Calculated properties

With r2SCAN, we obtain for TaNbC (space group P3m1, no. 156) (+1.5% biaxial strain in the (10-10) plane) (remark: doubtful: the k-mesh, or the interpolation on it, may be too coarse) a DOS near EF (about ±0.2 eV) of 0.228 states/eV per atom.
Calculations on AuAg₂In (space group P-6m2, no. 187) with PBEsol yield a DOS near EF (about ±0.2 eV) of 0.250 states/eV per atom, a VRH shear modulus G of 25.22 GPa, a Hill-averaged Young's modulus of 70.07 GPa, an elastic constant C11 of 133.2 GPa, an elastic constant C12 of 96.04 GPa and an elastic constant C13 of 83.27 GPa.
With PBE, we obtain for Sb (space group Pm-3m, no. 221) (remark: doubtful) a DOS near EF (about ±0.2 eV) of 0.508 states/eV per atom.
With WC, we obtain for VO₂ (space group Fm-3m, no. 225) (at 6 GPa) a DOS near EF (about ±0.2 eV) of 0.638 states/eV per atom, a mean Fermi velocity ⟨vF⟩ of 1.489 10⁵ m/s, a spin polarization around the Fermi energy of 100 % and a largest local magnetic moment (spin contribution) of 1.078 Bohr magnetons.
With TPSS, we obtain for Cs₂PdAuF₆ (space group Fm-3m, no. 225) a DOS near EF (about ±0.2 eV) of 0.315 states/eV per atom.
Calculations on ZrNbAu2 (space group Amm2) with r2SCAN yield a DOS near EF (about ±0.2 eV) of 1.057 states/eV per atom and a mean Fermi velocity ⟨vF⟩ of 2.891 10⁵ m/s.
With PBE, we obtain for Hf2Ti2C3N (space group R3m) (-1.6% uniaxial strain along [1-100]) a DOS near EF (about ±0.2 eV) of 0.185 states/eV per atom, an elastic strain energy of 4.106 meV/atom and a uniaxial tensile stress (negative in compression) of -7.285 GPa.
With PBE+D3, we obtain for SrMg (space group Pm-3m, no. 221) a DOS near EF (about ±0.2 eV) of 0.823 states/eV per atom and a mean Fermi velocity ⟨vF⟩ of 5.527 10⁵ m/s.
With PBEsol, we obtain for ZrRu₃C (space group Pm-3m, no. 221) (at 4 GPa) a DOS near EF (about ±0.2 eV) of 0.285 states/eV per atom.
With PBE, we obtain for Ca₂TiNbO₆ (space group P4/mmm, no. 123) (remark: doubtful: the k-mesh, or the interpolation on it, may be too coarse) a DOS near EF (about ±0.2 eV) of 0.189 states/eV per atom.
With PBE, we obtain for Si₃C₂Sn (space group P3m1, no. 156) (-2.4% biaxial strain in the (0001) plane) a DOS near EF (about ±0.2 eV) of 0.134 states/eV per atom, an elastic strain energy of 10.89 meV/atom and an average in-plane stress (tensile positive) of -4.863 GPa.
Calculations on Sr2RuNbO6 (space group I4/m) with PBEsol yield a DOS near EF (about ±0.2 eV) of 0.341 states/eV per atom, a spin polarization around the Fermi energy of -80.75 % and a largest local magnetic moment (spin contribution) of 0.587 Bohr magnetons.
Calculations on Pd4GeSi3 (space group R3) (on the lattice of Ni4GeSi3) with TPSS yield a DOS near EF (about ±0.2 eV) of 0.264 states/eV per atom.
With PBEsol, we obtain for Ta2SiGe (space group Immm) a DOS near EF (about ±0.2 eV) of 0.451 states/eV per atom and a mean Fermi velocity ⟨vF⟩ of 6.977 10⁵ m/s.
With LDA, we obtain for WMo5 (space group P4/mmm) (remark: doubtful) a DOS near EF (about ±0.2 eV) of 0.561 states/eV per atom.
With rSCAN, we obtain for ZrWMo₂N₄ (space group P2/m, no. 10) (at 3 GPa) a DOS near EF (about ±0.2 eV) of 0.443 states/eV per atom.
With rSCAN, we obtain for Ni₃Sn₄ (space group C2/m, no. 12) a DOS near EF (about ±0.2 eV) of 0.370 states/eV per atom.
Calculations on Rh₃Pb₂Te₂ (space group R-3m, no. 166) with r2SCAN yield a DOS near EF (about ±0.2 eV) of 0.413 states/eV per atom, a VRH shear modulus G of 40.01 GPa, a Hill-averaged Young's modulus of 102.8 GPa, an elastic constant C11 of 143.3 GPa, an elastic constant C12 of 62.85 GPa and an elastic constant C13 of 50.90 GPa.
Calculations on TiCoNiSi6 (space group P3m1) (+4.5% shear strain between [0001] and [11-20]) with r2SCAN yield a DOS near EF (about ±0.2 eV) of 0.226 states/eV per atom.
With r2SCAN+rVV10, we obtain for Ag₂CuSn (space group P3m1, no. 156) (at 7.5 GPa) a DOS near EF (about ±0.2 eV) of 0.316 states/eV per atom.
With r2SCAN, we obtain for cubic perovskite BaNbO₃ (space group Pm-3m, no. 221) a DOS near EF (about ±0.2 eV) of 0.250 states/eV per atom.
With PW91, we obtain for Zn₃CTe (space group Pmmm, no. 47) (at 4 GPa) a DOS near EF (about ±0.2 eV) of 0.202 states/eV per atom.
Calculations on NbMoN₂ (space group P-3m1, no. 164) (-3% biaxial strain in the (0001) plane) with PBEsol yield a DOS near EF (about ±0.2 eV) of 0.448 states/eV per atom, an elastic strain energy of 42.59 meV/atom and an average in-plane stress (tensile positive) of -22.18 GPa.
With PBE, we obtain for FeNbTe₃ (space group P2₁/m, no. 11) (spins ferromagnetic) a DOS near EF (about ±0.2 eV) of 0.465 states/eV per atom, a spin polarization around the Fermi energy of -0.84 % and a largest local magnetic moment (spin contribution) of 2.207 Bohr magnetons.